{"compound": "amorphous 2:1:1 indium-gallium-zinc oxide", "system": "In atom (bonded to 5 O and 1 H; to 6 O without the defect; 1.93 Å from the defect) at an O vacancy holding two H (charge 0; as two H on metals; the missing O was bonded to 3 In; nearest metals In at 1.9 Å, In at 2.1 Å, In at 2.3 Å, In at 3.1 Å and Ga at 3.4 Å)", "method": "r2SCAN", "remark": "such values missed their lab check, which had only other elements; a learned potential made the glass", "¹¹⁵In NQCC (C_Q) [MHz]": -102, "EFG tensor asymmetry": 0.52}
{"compound": "a-In-Zn-O (cation ratio In:Zn = 1:2)", "system": "In atom (bonded to 5 O; to 4 O without the defect; 3.88 Å from the defect) at interstitial H (charge -1; as a hydroxyl; nearest metals Zn at 2.4 Å, Zn at 2.4 Å, In at 2.6 Å, In at 2.7 Å and Zn at 2.7 Å)", "method": "r2SCAN", "remark": "such values missed their lab check, which had only other elements; a learned potential made the glass; it may ionize in a larger cell; metals trap two of the electrons, and in HSE06 such forms are almost never as stable as charge +1; includes a lasting rearrangement of the glass", "¹¹⁵In NQCC (C_Q) [MHz]": 235, "EFG tensor asymmetry": 0.52}
{"compound": "amorphous In-Zn oxide (In:Zn = 2:1)", "system": "In atom (bonded to 6 O at 2.09 to 2.55 Å), defect-free, quenched sample 6", "method": "LAK on r2SCAN geometries", "remark": "such values missed their lab check, which had only other elements; a learned potential made the glass; the sign means little, as η is near 1", "¹¹⁵In NQCC (C_Q) [MHz]": -243}
{"compound": "amorphous 10:1:1 indium-gallium-zinc oxide", "system": "In atom (bonded to 6 O at 2.09 to 2.31 Å) (the lower in coupling of 2 such), defect-free, quenched sample 5", "method": "r2SCAN with semicore states", "remark": "such values missed their lab check, which had only other elements; a learned potential made the glass", "¹¹⁵In NQCC (C_Q) [MHz]": -179}
{"compound": "amorphous 3:1:1 indium-gallium-zinc oxide", "system": "In atom (bonded to 6 O; 3.50 Å from the defect) at an O vacancy holding two H (charge +2; as one H on metal and a hydroxyl; the missing O was bonded to 1 In and 2 Ga; nearest metals Ga at 1.9 Å, Ga at 2.2 Å, In at 2.8 Å, In at 3.4 Å and In at 3.5 Å)", "method": "r2SCAN", "remark": "such values missed their lab check, which had only other elements; a learned potential made the glass", "¹¹⁵In NQCC (C_Q) [MHz]": 148, "EFG tensor asymmetry": 0.33}
{"compound": "a-In-Ga-O (cation ratio In:Ga = 3:1)", "system": "In atom (bonded to 6 O; 3.79 Å from the defect) at an O vacancy (charge 0; the missing O was bonded to 2 In and 2 Ga; nearest metals Ga at 1.7 Å, In at 2.3 Å, Ga at 2.4 Å, In at 2.5 Å and Ga at 3.5 Å)", "method": "r2SCAN", "remark": "such values missed their lab check, which had only other elements; a learned potential made the glass; the structure isn't a minimum in HSE06; it may ionize in a larger cell", "¹¹⁵In NQCC (C_Q) [MHz]": 66, "EFG tensor asymmetry": 0.62}
{"compound": "amorphous 2:3:1 indium-gallium-zinc oxide", "system": "In atom (bonded to 6 O; 3.89 Å from the defect) at an O vacancy holding one H (charge +1; as H on metal; the missing O was bonded to 2 Ga and 1 Zn; nearest metals Ga at 1.7 Å, Zn at 2.2 Å, Ga at 2.2 Å, Zn at 2.8 Å and Ga at 3.2 Å)", "method": "HSE06 on r2SCAN geometries", "remark": "such values missed their lab check, which had only other elements; a learned potential made the glass; includes a lasting rearrangement of the glass", "¹¹⁵In NQCC (C_Q) [MHz]": 132}
{"compound": "amorphous In-Ga-Zn oxide (In:Ga:Zn = 5:1:3)", "system": "In atom (bonded to 6 O; 2.71 Å from the defect) at interstitial H (charge +1; as a hydroxyl; nearest metals Zn at 2.6 Å, In at 2.6 Å, In at 2.7 Å, In at 2.7 Å and In at 2.8 Å)", "method": "LAK on r2SCAN geometries", "remark": "such values missed their lab check, which had only other elements; a learned potential made the glass", "¹¹⁵In NQCC (C_Q) [MHz]": -121}
{"compound": "amorphous 1:2:1 indium-gallium-zinc oxide", "system": "In atom (bonded to 6 O; 3.90 Å from the defect) at an O vacancy (charge 0; the missing O was bonded to 1 In and 2 Ga; nearest metals Ga at 1.5 Å, Ga at 1.6 Å, In at 2.3 Å, Zn at 2.9 Å and Zn at 2.9 Å)", "method": "r2SCAN", "remark": "such values missed their lab check, which had only other elements; a learned potential made the glass", "¹¹⁵In NQCC (C_Q) [MHz]": 125, "EFG tensor asymmetry": 0.71}
{"compound": "amorphous In-Ga oxide (In:Ga = 2:1)", "system": "In atom (bonded to 5 O; to 6 O without the defect; 2.71 Å from the defect) at an O vacancy holding two H (charge +2; as one H on metal and a hydroxyl; the missing O was bonded to 2 In and 2 Ga; nearest metals Ga at 1.8 Å, Ga at 1.9 Å, In at 2.7 Å, In at 3.2 Å and Ga at 3.5 Å)", "method": "r2SCAN", "remark": "such values missed their lab check, which had only other elements; a learned potential made the glass; includes a lasting rearrangement of the glass; the sign means little, as η is near 1", "¹¹⁵In NQCC (C_Q) [MHz]": -199, "EFG tensor asymmetry": 0.98}
{"compound": "amorphous 1:1:2 indium-gallium-zinc oxide", "system": "In atom (bonded to 5 O at 2.10 to 2.16 Å), defect-free, quenched sample 7", "method": "r2SCAN with semicore states", "remark": "such values missed their lab check, which had only other elements; a learned potential made the glass", "¹¹⁵In NQCC (C_Q) [MHz]": 217}
{"compound": "amorphous In2O3", "system": "In atom (bonded to 6 O; 3.74 Å from the defect) at an O vacancy (charge +2; the missing O was bonded to 4 In; nearest metals In at 2.1 Å, In at 2.3 Å, In at 2.6 Å, In at 2.7 Å and In at 3.3 Å)", "method": "r2SCAN", "remark": "such values missed their lab check, which had only other elements; a learned potential made the glass", "¹¹⁵In NQCC (C_Q) [MHz]": 174, "EFG tensor asymmetry": 0.73}
{"compound": "amorphous 5:1:6 indium-gallium-zinc oxide", "system": "In atom (bonded to 5 O; to 6 O without the defect; 3.14 Å from the defect) at interstitial H (charge -1; as H on metal; nearest metals Zn at 1.7 Å, Zn at 1.9 Å, In at 2.3 Å, Zn at 2.5 Å and Zn at 3.1 Å)", "method": "r2SCAN", "remark": "such values missed their lab check, which had only other elements; a learned potential made the glass; usually not the lowest form at this charge; includes a lasting rearrangement of the glass", "¹¹⁵In NQCC (C_Q) [MHz]": 193, "EFG tensor asymmetry": 0.73}
{"compound": "amorphous 2:1:2 indium-gallium-zinc oxide", "system": "In atom (bonded to 6 O; 3.01 Å from the defect) at an O vacancy with one H 2.2 Å away (charge -1; as H on metal; the missing O was bonded to 3 In and 1 Ga; the metals nearest to the vacant site are Ga at 1.6 Å, In at 2.2 Å, In at 2.5 Å, In at 2.5 Å and Ga at 3.4 Å)", "method": "r2SCAN", "remark": "such values missed their lab check, which had only other elements; a learned potential made the glass; it may ionize in a larger cell; metals trap two of the electrons, and in HSE06 such forms are almost never as stable as charge +1", "¹¹⁵In NQCC (C_Q) [MHz]": -101, "EFG tensor asymmetry": 0.54}
{"compound": "a-In-Ga-O (cation ratio In:Ga = 1:2)", "system": "In atom (bonded to 6 O; 3.69 Å from the defect) at interstitial H (charge -1; as H on metal; nearest metals Ga at 1.6 Å, In at 1.9 Å, Ga at 2.9 Å, Ga at 3.3 Å and In at 3.6 Å)", "method": "r2SCAN", "remark": "such values missed their lab check, which had only other elements; a learned potential made the glass; usually not the lowest form at this charge", "¹¹⁵In NQCC (C_Q) [MHz]": 102, "EFG tensor asymmetry": 0.57}
{"compound": "amorphous In-Ga-Zn oxide (In:Ga:Zn = 1:3:2)", "system": "In atom (bonded to 5 O; to 6 O without the defect; 3.57 Å from the defect) at an O vacancy (charge +2; the missing O was bonded to 3 Ga; nearest metals Ga at 1.9 Å, Ga at 2.1 Å, Ga at 2.4 Å, Ga at 3.3 Å and Ga at 3.3 Å)", "method": "HSE06 on r2SCAN geometries", "remark": "such values missed their lab check, which had only other elements; a learned potential made the glass; includes a lasting rearrangement of the glass", "¹¹⁵In NQCC (C_Q) [MHz]": -302}